Calculated properties

formula	space group	case	theory	result
Cr₃AgO₈	C2/m, No. 12	T/K = 600	r2SCAN+U	κ_L,a 1.5 W m-1 K-1; lattice thermal conductivity along the b axis 2.1 W m-1 K-1; LTC along the c-axis 0.90 W m-1 K-1
CoSO4	Pnma	-	r2SCAN+U and HSE06	high-frequency dielectric constant ε_∞ 2.88; ionic dielectric constant 4.65; refractive index n 1.70; optical birefringence 0.015; reflectivity below the band gap 0.067; electronic polarizability 6.31 Å³ per formula unit